Compound	Space group	Functional	Result
Zr3O7	P-1	r2SCAN+rVV10	highest magnetic moment on any atom 0.57 Bohr magnetons; Js 0.03 T; energy of the lowest non-ferromagnetic order relative to the ferromagnetic state -12 meV per magnetic atom
HfBeSi	P63/mmc	G0W0@HSE06 with spin-orbit coupling	G0W0 class margin 0.04 eV